First-principles data

Within transition-state theory on optB88-vdW//r2SCAN+rVV10 (no better than guessing on published processes), the initial uptake of MoCl5 after the inhibitor ethanol (100 Pa; a layer with a one-molecule gap in each cell wherever it stays) on uncovered Mo(110) vs. NH2/NH-terminated amorphous Si3N4 (4.3 and 4.3 per nm² respectively) (precursor at 10 Pa) (remark: r2SCAN+rVV10 missed its lab check on sticking probabilities; first steps on ideal surfaces, not a film's selectivity; one patch of a glass that a learned potential made; the slab has a lower form; this approach missed its lab check on selectivity; uptake on Mo(110) is rough; uptake on Si3N4 is rough) is found to have a log10 uptake rate on Mo(110) minus log10 uptake rate on Si3N4 at 250 °C of 0.0, a log10 uptake rate on Mo(110) minus log10 uptake rate on Si3N4 at 400 °C of 0.0 and a log10 uptake rate on Mo(110) minus log10 uptake rate on Si3N4 at 550 °C of 0.4.